Na2MgIrO4 in P2/m, N substituting for O (6-fold site), 4.17% N / DFT (PBEsol) / DOS within ~0.4 eV of E_F: 0.405 states/eV per atom / spin polarisation in the vicinity of the Fermi level: -30.06 % / M_tot per cell: 2.005 Bohr magnetons / largest local spin magnetic moment μ_spin: 0.480 Bohr magnetons
dihafnium sulfide in No. 194, Mg incorporated on the Hf sublattice, substitution level 1/16 / DFT (r2SCAN) / DOS within ~0.4 eV of E_F: 0.300 states/eV per atom
Pd5YMgP2 in No. 123, neutral O interstitial, 36 atoms/cell / DFT (r2SCAN) / DOS within ~0.4 eV of E_F: 0.270 states/eV per atom
Mn3CoAl4 in P4/mmm / DFT (r2SCAN) / DOS within ~0.4 eV of E_F: 0.469 states/eV per atom / spin polarisation in the vicinity of the Fermi level: -32.67 % / largest local spin magnetic moment μ_spin: 2.894 Bohr magnetons
Sr2CaAg2Al7 in C2/m / hybrid DFT (HSE06) / DOS within ~0.4 eV of E_F: 0.342 states/eV per atom
Hf4PtGa3 in Pmm2 / DFT (r2SCAN) / DOS within ~0.4 eV of E_F: 0.521 states/eV per atom
Al2AuPtCa in No. 42 / LDA+SOC / DOS within ~0.4 eV of E_F: 0.468 states/eV per atom
IrCo5Nb2 in No. 139 / DFT-LDA / DOS within ~0.4 eV of E_F: 1.039 states/eV per atom